Calculated properties

compound; functional; remark; result
isolated Mo adatom at an Ge-alloyed close-packed step edge on Mo(110) (Ge in alternate edge sites); transition-state theory on RPBE with r2SCAN+rVV10's prefactor; "the same calculation in r2SCAN+rVV10 missed its lab check on barriers; the adatom is metastable, as it's lower once it enters or rearranges the surface; the added element's arrangement is assumed; the prefactor is assumed, and may be tenfold off"; "rate constant k(25 °C) per path for descent of the step by the exchange mechanism 180000 s⁻¹; rate constant k(100 °C) per path for descent of the step by the exchange mechanism 4.8e+06 s⁻¹; rate constant k(250 °C) per path for descent of the step by the exchange mechanism 2e+08 s⁻¹; rate constant k(400 °C) per path for descent of the step by the exchange mechanism 1.6e+09 s⁻¹"
lone iridium adatom at an A step on Ir(111) whose edge has titanium in every second site; transition-state theory on r2SCAN+rVV10; "this method missed its lab check on barriers; the added element's arrangement is assumed; the prefactor is assumed, and may be tenfold off"; rate constant k(25 °C) per path for descent of the step by the exchange mechanism 7.1e+10 s⁻¹
lone rhodium adatom at an A step on Rh(111) whose edge has silicon in every second site; transition-state theory on RPBE with PBEsol's prefactor; "the same calculation in r2SCAN+rVV10 missed its lab check on barriers; the adatom is metastable, as it's lower once it enters or rearranges the surface; the added element's arrangement is assumed; the prefactor is assumed, and may be tenfold off; only a scale, as the barrier is under 3 kT"; "rate constant k(100 °C) per path for descent of the step by the exchange mechanism 1.2e+11 s⁻¹; rate constant k(250 °C) per path for descent of the step by the exchange mechanism 2.7e+11 s⁻¹; rate constant k(400 °C) per path for descent of the step by the exchange mechanism 4.2e+11 s⁻¹"
a single Cu adatom at a B step (with a triangular microfacet), with Mg in every second site of its edge, of Cu(111); transition-state theory on PBEsol with r2SCAN+rVV10's prefactor; "the same calculation in r2SCAN+rVV10 missed its lab check on barriers; the adatom is metastable, as it's lower once it enters or rearranges the surface; the added element's arrangement is assumed; the prefactor is assumed, and may be tenfold off; only a scale, as the barrier is under 3 kT"; rate constant k(400 °C) per path for descent of the step by the exchange mechanism 1.1e+11 s⁻¹
single Ru adatom at the triangular-microfacet B-type step edge of Ru(0001), Zn-substituted at every third edge site; transition-state theory on r2SCAN+rVV10 with PBEsol's prefactor; "this method missed its lab check on barriers; the program warned about an electronic state; functionals disagree on its spin; the slab's magnetism may be an artefact; the added element's arrangement is assumed; the prefactor is assumed, and may be tenfold off"; "rate constant k(25 °C) per path for descent of the step by the exchange mechanism 1.9e+09 s⁻¹; rate constant k(100 °C) per path for descent of the step by the exchange mechanism 8.6e+09 s⁻¹; rate constant k(250 °C) per path for descent of the step by the exchange mechanism 4.8e+10 s⁻¹; rate constant k(400 °C) per path for descent of the step by the exchange mechanism 1.2e+11 s⁻¹"
single Ru adatom at an A step (with a square microfacet) of Ni(111); transition-state theory on RPBE; "the same calculation in r2SCAN+rVV10 missed its lab check on barriers; the prefactor is assumed, and may be tenfold off"; "rate constant k(25 °C) per path for descent of the step by the exchange mechanism 2.2e+10 s⁻¹; rate constant k(100 °C) per path for descent of the step by the exchange mechanism 5.5e+10 s⁻¹"
lone aluminum adatom at an A step on Al(111) whose edge has germanium in every second site; transition-state theory on RPBE with r2SCAN+rVV10's prefactor; "the same calculation in r2SCAN+rVV10 missed its lab check on barriers; the adatom is metastable, as it's lower once it enters or rearranges the surface; the added element's arrangement is assumed; the prefactor is assumed, and may be tenfold off"; "rate constant k(25 °C) per path for descent of the step by the exchange mechanism 2.3e+10 s⁻¹; rate constant k(100 °C) per path for descent of the step by the exchange mechanism 6.2e+10 s⁻¹"
a single Pt adatom at a B step (with a triangular microfacet) of Pt(111); transition-state theory on PBEsol; "the same calculation in r2SCAN+rVV10 missed its lab check on barriers; the prefactor is assumed, and may be tenfold off"; "rate constant k(25 °C) per path for descent of the step by the exchange mechanism 0.37 s⁻¹; rate constant k(100 °C) per path for descent of the step by the exchange mechanism 130 s⁻¹; rate constant k(250 °C) per path for descent of the step by the exchange mechanism 110000 s⁻¹; rate constant k(400 °C) per path for descent of the step by the exchange mechanism 4.4e+06 s⁻¹"